DFT results

[PBEsol] tetragonal TiAl3 in I4/mmm, Si-for-Ti substitution, TiAl3 prototype, Pearson symbol tI8 (remark: not checked against measurements): relative formation energy of Si (most stable site = 0) under extreme Al-rich conditions, at which a native defect forms at no energy cost = 0.86 eV, relative formation energy of Si (most stable site = 0) under extreme Ti-rich conditions, at which a native defect forms at no energy cost = 3.35 eV, relative formation energy of Si (most stable site = 0) at chemical potentials midway between the two limits = 2.11 eV
[r²SCAN] tetragonal NbAl3 in I4/mmm, Si-for-Al substitution, Al 2b site, D0_22 structure (remark: not checked against measurements): relative formation energy of Si (most stable site = 0) under extreme Al-rich conditions, at which a native defect forms at no energy cost = 0.04 eV, relative formation energy of Si (most stable site = 0) under extreme Nb-rich conditions, at which a native defect forms at no energy cost = 0.04 eV, relative formation energy of Si (most stable site = 0) at chemical potentials midway between the two limits = 0.04 eV
[PBEsol] Ni2Al3 in P-3m1, Si on Ni's site (remark: not checked against measurements): relative formation energy of Si (most stable site = 0) under extreme Ni-rich conditions, at which a native defect forms at no energy cost = 1.50 eV, relative formation energy of Si (most stable site = 0) under extreme Al-rich conditions, at which a native defect forms at no energy cost = 0.00 eV, relative formation energy of Si (most stable site = 0) at chemical potentials midway between the two limits = 0.73 eV
[r²SCAN] cubic AlRh in Pm-3m, Si-for-Rh substitution (remark: not checked against measurements): relative formation energy of Si (most stable site = 0) under extreme Rh-rich conditions, at which a native defect forms at no energy cost = 4.43 eV, relative formation energy of Si (most stable site = 0) under extreme Al-rich conditions, at which a native defect forms at no energy cost = 1.16 eV, relative formation energy of Si (most stable site = 0) at chemical potentials midway between the two limits = 2.80 eV
[PBEsol] monoclinic AlCu in C2/m, Si-for-Al substitution, Al sublattice 4i, first neighbor Cu, first-neighbor distance 2.50 Å, cell choice β = 125° (remark: not checked against measurements): relative formation energy of Si (most stable site = 0) under extreme Cu-rich conditions, at which a native defect forms at no energy cost = 0.14 eV, relative formation energy of Si (most stable site = 0) under extreme Al-rich conditions, at which a native defect forms at no energy cost = 0.29 eV, relative formation energy of Si (most stable site = 0) at chemical potentials midway between the two limits = 0.14 eV
[PBEsol] tetragonal ZrAl3 in I4/mmm, Si-for-Zr substitution, D0₂₃ structure (remark: not checked against measurements): relative formation energy of Si (most stable site = 0) under extreme Al-rich conditions, at which a native defect forms at no energy cost = 0.19 eV, relative formation energy of Si (most stable site = 0) under extreme Zr-rich conditions, at which a native defect forms at no energy cost = 3.66 eV, relative formation energy of Si (most stable site = 0) at chemical potentials midway between the two limits = 1.92 eV